Calculations on the (010) surface of SrWO4 in P2/c (11.6 Å film) with HSE yield a calculated minimum direct band gap of 5.416 eV. Calculations on tetragonal Si2WZr2 in P4/mbm with HSE yield a ΔE_f of -0.83 eV atom⁻¹. Calculations on rhombohedral O3SnZn in R32 with r²SCAN yield a ΔE_f of -1.72 eV atom⁻¹. With GGA-PBEsol, we obtain for the (100) orthorhombic ordered In0.5Al0.5As0.5Sb0.5 surface in Pmmn (22.5 Å thick film) a mean distance to the closest neighbouring atom of 2.716 Å, an extent of the slab's atomic coordinates along the surface normal of 20.88 Å and a shortest interatomic distance d_min of 2.503 Å. Calculations on a neutral In self-interstitial (In_i) in trigonal InIr2O6 in P-31m (periodic cell with 27 atoms) with r²SCAN yield an average DOS within approximately ±0.4 eV of the Fermi level of 0.391 states/eV per atom, an electron spin polarization in an energy window around E_F of -27.87 %, a total magnetic moment per cell of 3.986 Bohr magnetons and a maximum site-projected spin moment of 0.491 Bohr magnetons. With HISS, we obtain for a (11-20) slab of ordered Ba0.8Ca0.2Te (t_film ≈ 10 Å, surface ∥ parent {110}_cubic) a conduction band minimum below the vacuum level of 2.25 eV. With HSE, we obtain for a neutral vacancy on the He sublattice (V_He) in double perovskite CaF6He2Zr (periodic cell with 40 atoms) a calculated largest energy gap near the Fermi level of 9.248 eV and a calculated energy gap between occupied and unoccupied states of 9.248 eV. Calculations on cubic Cu6InO8 in Fm-3m with SevenNet-l3i5 (machine-learned potential) yield a G_Hill of 35.84 GPa, a Young's modulus (Voigt–Reuss–Hill average) of 99.06 GPa, a C11 of 187.0 GPa, a C12 of 116.0 GPa, a C44 of 36.08 GPa and a Hill-averaged Poisson ratio of 0.382. Calculations on Cu3BiS4 in P-43m with r²SCAN yield a volume per atom of 20.2 Å^3/atom. Experimentally, CaF2 (Fm-3m) has a surface energy of 0.45 J/m² (experimental). Calculations on the (311) α-CaF2 surface (8.2 Å thick film) with r²SCAN yield a surface energy σ of 1.15 J/m2. Calculations on the (100) monoclinic Al11Cu surface in C2/m (7.2 Å thick film) with EAM (force field) yield a surface energy σ of 0.93 J/m2. With TM, we obtain for the (001) tetragonal MoTi2 surface in I4/mmm (14.1 Å thick film) (remark: doubtful: it includes the strain energy of another functional's geometry) a surface energy σ of 1.83 J/m2. With HSE, we obtain for a Cu dopant on a Rh site (Cu_Rh) in tetragonal Co2NbRh in P4/mmm (1 out of 8) (remark: doubtful: the cells may differ in a second way, such as a distortion that only some of them made, so their differences needn't come from the stated change) an average DOS within approximately ±0.4 eV of the Fermi level of 0.393 states/eV per atom. Calculations on the (010) monoclinic AuCoS2 surface in P2/c (13.2 Å thick film) with GGA-PBEsol yield a WF of 5.09 eV. With BEEF-vdW, we obtain for monoclinic AgPtRh in P2/m an average DOS within approximately ±0.4 eV of the Fermi level of 1.326 states/eV per atom. With GGA-PBEsol, we obtain for Ti3Nb2C4 in C2/m an average DOS within approximately ±0.2 eV of the Fermi level of 0.352 states/eV per atom, a G_Hill of 148.0 GPa, a Young's modulus (Voigt–Reuss–Hill average) of 365.0 GPa, a Hill-averaged Poisson ratio of 0.234, a polycrystalline P-wave velocity of 8.339 km/s and a transverse sound velocity v_t of the polycrystalline aggregate of 4.917 km/s. With r²SCAN, we obtain for a Sn dopant on a Ge site (Sn_Ge) (site 2 of 2) in orthorhombic Ge2La5Te in Fmmm (1 out of 8) a lattice constant a of 11.91 Å, a length of lattice vector b of 11.85 Å, a c of 14.06 Å, a mean dopant-site bond length (CN = 9) of 3.299 Å and a volume change per atom of 1.117 %. Calculations on orthorhombic Al5SrZn2 in Immm with HSE (remark: doubtful) yield an average DOS within approximately ±0.4 eV of the Fermi level of 0.217 states/eV per atom. Calculations on a Zr dopant on a W site (Zr_W) (11-fold site) in monoclinic Al3W in C2/m (x_Zr = 25%) with HSE yield an average DOS within approximately ±0.4 eV of the Fermi level of 0.260 states/eV per atom. With HSE, we obtain for monoclinic As5Sb3Sc10Se2 in Pm a ΔE_f of -1.50 eV atom⁻¹. Calculations on the (100) monoclinic BrHK2O surface in P2_1/m (12.6 Å thick film) with HSE yield a conduction band minimum below the vacuum level of 0.81 eV. With HISS, we obtain for the (100) monoclinic CNbTi2 surface in C2/m (9.9 Å thick film) a calculated energy band gap of 0.00 eV. Calculations on the (001) monoclinic Ag6Mg5Y surface in P2/m (14.2 Å thick film) with r²SCAN yield an average DOS within approximately ±0.2 eV of the Fermi level of 0.396 states/eV per atom. Calculations on an Ir dopant on an As site (Ir_As) in rhombohedral As2CaIn2O7 in R32 (1 out of 6) with HSE (remark: doubtful: it includes the strain energy of another functional's geometry) yield a substitution energy E_sub of 4.35 eV. With r²SCAN, we obtain for a Pt dopant on a Si site (Pt_Si) in Cr3Si-type Mo3Si (1 out of 8) a substitution energy E_sub of 0.80 eV. With r2SCAN+rVV10, we obtain for orthorhombic CoCu2MoNb3Ni in Pmm2 a net magnetic moment μ of 0.08 μB per atom. Calculations on a Br dopant on an O site (Br_O) (2-fold site) in palmierite-type Ba3Nb2O8 in R-3m (1 out of 16) with HSE yield a calculated largest energy gap near the Fermi level of 4.508 eV, a calculated energy gap between occupied and unoccupied states of 0.846 eV, a total magnetic moment per cell of 1 Bohr magnetons and a maximum site-projected spin moment of 0.665 Bohr magnetons. Experimentally, Co2GeO4 (Fd-3m) has a = 8.318 Å (spinel). Calculations on spinel Co2GeO4 with r²SCAN yield a lattice constant a of 8.273 Å. Calculations on the (001) tetragonal Ni4P2Y surface in P4_2/mnm (5.3 Å thick film) with GGA-PBEsol yield a surface energy σ of 2.04 J/m2. With r²SCAN, we obtain for the (010) orthorhombic LaNi2Zn5 surface in Immm (7.2 Å thick film) a mean distance to the closest neighbouring atom of 2.473 Å, an extent of the slab's atomic coordinates along the surface normal of 5.941 Å and a shortest interatomic distance d_min of 2.378 Å. With r²SCAN, we obtain for a neutral C antisite on the Si site (C_Si) in trigonal CSi6V10 in P-31m (periodic cell with 34 atoms) an average DOS within approximately ±0.4 eV of the Fermi level of 0.638 states/eV per atom. With GGA-PBEsol, we obtain for the (101) tetragonal BaIn2Te4 surface in P4/nbm (5.4 Å thick film) a conduction band minimum below the vacuum level of 3.58 eV.